Computed values

Compound & Symmetry & Functional & Result \\
\hline
RbKMg$_{2}$BiSb & Imm2 & PBEsol & CBM effective mass 0.10 m_0 \\
Mn$_{2}$Fe$_{4}$Ni & R$\bar{3}$m & PBEsol & atomic volume 10.1 A^3/atom \\